Relaxed structures from a DFT study of the aqueous cleavage of the Ga-N bond of Ga(OH)2(H2O)-NHGa(OH)2(H2O) (a cluster model of GaN) by two HF; 3 further explicit waters, its parts already together

They can include metastable forms and fragments. Learned potentials proposed many of the starting structures.

An intermediate (2 F, 2 Ga, 17 H, 1 N and 9 O atoms, singlet), relaxed in B3LYP-D4 in a continuum of water:
31
pbc="F F F"
O 0.536 0.735 2.86
Ga 0.437 -0.469 1.469
O -1.459 -0.759 1.143
O 0.561 -3.487 -0.625
N 1.085 0.436 -0.137
Ga -0.333 1.276 -1.232
O -2.012 1.261 -0.415
O -0.77 -0.48 -2.175
O -0.325 3.162 2.157
F 0.044 2.023 -2.857
F -1.836 -2.321 -0.715
O 0.188 3.124 -0.406
O 1.257 -2.104 1.64
O 1.519 -1.819 -2.527
H 1.036 -2.551 2.471
H -1.821 0.067 0.681
H 0.878 -3.08 0.218
H -1.251 -1.168 -1.621
H 1.777 1.14 0.139
H -2.198 2.1 0.033
H 0.064 -0.944 -2.467
H -0.006 2.271 2.475
H 0.197 3.815 2.647
H 1.589 -0.246 -0.715
H -0.012 3.201 0.583
H -0.239 3.882 -0.837
H 0.134 0.402 3.677
H -0.37 -3.159 -0.69
H -1.635 -1.496 0.434
H 1.254 -2.514 -1.863
H 1.711 -2.298 -3.347
